Computed values

crystal; symmetry; system; theory; remark; result
amorphous Ga-Zn-O with Ga:Zn = 1:2; -; "Zn atom (bonded to 4 O; 2.75 Å from the defect) at interstitial H (charge -1; as H on metal; nearest metals Zn at 1.7 Å, Ga at 1.7 Å, Ga at 2.7 Å, Zn at 2.8 Å and Zn at 3.1 Å)"; r2SCAN; "not checked against measurements; a learned potential made the glass; usually not the lowest form at this charge; without the cell's charged background, about 0.2 eV higher per unit of positive charge; with the core hole its sign may differ"; "ΔE_B(Zn 1s, initial state) with respect to the pristine-film Zn average -0.11 eV; Zn 1s binding energy shift in the initial-state approximation, relative to the same atom without the defect 0.17 eV"
diffusion of the pair of substitutional Al and a vacancy on Ti sites along the (011) twin boundary in C54 TiSi2; -; cell setting with a < b < c; RPBE; not checked against measurements; segregation energy referenced to the identical defect in bulk TiSi₂ (negative values favor segregation) -0.89 eV
gas-phase proton-transfer reaction SiHCl₃ + CH₃SH → SiCl₃SCH₃ + H₂; -; -; PBE0-D3(BJ)//ωB97X-D3(BJ); the same calculation in ωB97M-V missed its lab check on activation energies; Δ‡H at 298 K (singlet PES, referenced to separated reactants) 156.5 kJ/mol
amorphous Ga2O3; -; "O atom (bonded to 3 Ga; 3.45 Å from the defect) (the lower in coupling of 2 such) at an O vacancy with one H 2.4 Å away (charge -1; as H on metal; the missing O was bonded to 4 Ga; the metals nearest to the vacant site are Ga at 1.2 Å, Ga at 1.5 Å, Ga at 3.2 Å, Ga at 3.4 Å and Ga at 3.4 Å)"; HSE06 on r²SCAN geometries; "such values missed their lab check; a learned potential made the glass; metals trap two of the electrons"; nuclear quadrupole coupling constant C_Q of ¹⁷O 4.47 MHz
aqueous reaction HfF₃-OSi(OH)₃ + HF (Hf–O cleavage, Hf silicate cluster model); -; extra explicit waters: 3, etchant: 1 M, path: new group binds to the metal first; LC-ωPBE-D3(BJ)/SMD//B3LYP-D4; "this method missed its lab check; includes the metal's uptake of water; the metal may hold too few waters; forms with a further bridge, which can be much lower, were left out"; "Gibbs free energy of the first transition state (Hf-F bond formation and H transfer) relative to the separated reactants at 25 °C -39.0 kJ/mol; ΔG for forming the first intermediate, with the bond unbroken and a new non-water ligand on the metal, from the separate reactants at 25 °C -75.6 kJ/mol; ΔG(separated reactants → Int2) at 25 °C, with the bond still intact and a new ligand other than water on the metal -86.3 kJ/mol; Gibbs free energy of TS3 (Hf-O bond cleavage) relative to the separated reactants at 25 °C -60.6 kJ/mol"
Pt(CH₃)₂(CO)₂(ads) → Pt(CH₂)(CH₃)(CO)₂(ads) + H(ads) on Si-terminated PtSi(011), axes b < a < c, at an I precoverage of 5.7 nm⁻²; -; cell cross-section 1.58 nm^2; r²SCAN+rVV10//rev-vdW-DF2; "the same calculation in rev-vdW-DF2 missed its lab check on clean surfaces' barriers; the surface itself rearranges; it binds differently on the clean surface"; coverage-induced shift of the transition-state energy from its clean-surface value, both relative to the gas phase 3.06 eV
a Ga dangling bond (backed by three N) with added S near the interface of Si3N4 on the polar faces of GaN; -; 0.6 Å into the GaN from interface 1, the Ga face, (0001), of GaN against Si3N4; HISS; "one site in one model; the defect moves or rebonds away from this site; the site was built around H, so may be tight; a lower structure may be missing; the passivant also bonds to other atoms; not checked against measurements"; "E_bind of S (isolated-atom reference, positive = stable against loss of the atom), same charge -1 with and without the atom 3.52 eV; E_b vs. free S atom (E_F = E_c of GaN, > 0 if bound) 3.52 eV"
Si(111), with one OH on each top Si atom; -; recoil ejection of Si from the surface, kick along the outward normal to the Si atom, which has 4 Si-Si bonds to the surface and lies 2.92 Å below the highest atom, 1.15 nm² cell at 0 K; r²SCAN molecular dynamics; "this method missed its lab check on differences between elements' cohesive energies; it passes close to another atom; from the kinematics of one elastic head-on hit from behind, so not a sputtering threshold"; "He ion energy at which the maximum energy transfer equals the threshold recoil energy 30.4 eV; Ne ion energy at which the maximum energy transfer equals the threshold recoil energy 13.6 eV; Ar ion energy at which the maximum energy transfer equals the threshold recoil energy 13.7 eV; Kr ion energy at which the maximum energy transfer equals the threshold recoil energy 17.6 eV; Xe ion energy at which the maximum energy transfer equals the threshold recoil energy 22.8 eV; knock-on threshold (incident electron energy) 148 keV"
hafnium carbide; Fm3̄m; Cl trapped at a vacancy of Hf, Cl at Hf vacancy, 5 Hf and 5 C neighbours, host C displaced off lattice sites, vacancy formation included, Cl from HCl releasing H₂, elemental Hf reference; RPBE on rescaled r²SCAN geometries; not checked against measurements; "energy of solution ΔE_sol (ZPE not included) 7.81 eV; energy of solution corrected for zero-point vibrations using r2SCAN frequencies 7.82 eV"
α-titanium; P6₃/mmc; Mn–vacancy pair, lowest-energy structure on the migration pathway; r2SCAN; "a rival form or path lies close; the same calculation in PBEsol missed its lab check"; defect relaxation volume -7.7 Å3
Si–N bond-breaking reaction between HF and Si(OH)₃-NH₂ (silicon nitride in the cluster approximation) under aqueous conditions; -; no extra explicit H2O, [etchant] = 1 M, associative mechanism; LC-ωPBE-D3(BJ)/SMD//B3LYP-D4; this method missed its lab check; "ΔG of the reactant complex vs. separated reactants (25 °C) -3.7 kJ/mol; relative Gibbs energy of TS1 (Si-F formation, 25 °C, separated reactants taken as zero) 16.1 kJ/mol; free energy ΔG of the reaction intermediate referenced to infinitely separated reactants (adduct, 25 °C) -74.3 kJ/mol; ΔG_TS2 relative to the free reactants (Si-N breaking, T = 25 °C) -48.0 kJ/mol; relative free energy of the product complex (PC) at 25 °C, with the sum of the isolated reactants set to zero -66.7 kJ/mol"
Ba/Ta co-doped tetragonal HfO₂ (P42/nmc) with 6.25% Ba and 12.5% Ta on the cation sites; -; 0 GPa, Hf₂₆Ta₄Ba₂O₆₄ quasirandom supercell, single configuration; r²SCAN+rVV10; "not checked against measurements; the tetragonal cell is distorted, and is tetragonal only on average"; "arithmetic mean of the Voigt and Reuss bulk moduli 205 GPa; Hill-averaged shear modulus 71 GPa"
Al3Sc; Pm-3m; Hf migration by the vacancy mechanism, starting from Hf on Al's site and a vacancy of Al, whose lowest pair has Hf moved to Sc's site; r2SCAN; "this method missed its lab check; an upper bound"; extrinsic diffusion activation energy (fixed vacancy concentration) 1.10 eV
amorphous 10:1:1 indium-gallium-zinc oxide; -; "In atom (bonded to 5 O; 3.28 Å from the defect) at an O vacancy (charge +2; the missing O was bonded to 2 In and 1 Ga; nearest metals Ga at 1.3 Å, In at 2.4 Å, In at 2.5 Å, Zn at 2.9 Å and In at 3.3 Å)"; HSE06 on r²SCAN geometries; "such values missed their lab check, which had only other elements; a learned potential made the glass; includes a lasting rearrangement of the glass"; ¹¹⁵In quadrupolar coupling constant C_Q 257 MHz
Co interstitial in a-Ta₃N₅; -; E_F = E_CBM − E_g/2; HSE06 on r²SCAN geometries; "not checked against measurements; a learned potential made the glass"; stable charge state q 2 e
amorphous In-Zn-O with In:Zn = 2:1; -; "In atom (with a share of the trapped electrons; neighbours O at 2.10, 2.12, 2.15 and 2.16 Å; nearest metal In at 2.80 Å; 2.28 Å from the defect) at an O vacancy (charge 0; the missing O was bonded to 3 In; nearest metals In at 1.7 Å, In at 2.3 Å, In at 2.5 Å, In at 3.0 Å and In at 3.2 Å)"; r2SCAN; "a learned potential made the glass; the structure isn't a minimum in HSE06"; gain ΔN_s in sphere-integrated s-state occupation, referenced to the same atom in the defect-free system 0.07